Simulation summary

compound & symmetry & case & functional & mean phonon Γ/ω at 300 K (r2SCAN BTE) [%] & off-diagonal share of the lattice thermal conductivity at 300 K from r2SCAN Boltzmann transport [%] \\
\hline
vanadium monoxide (VO) & No. 57 & temperature: 300, grain: 2 & Boltzmann equation in r²SCAN & 0.77 & 0.52 \\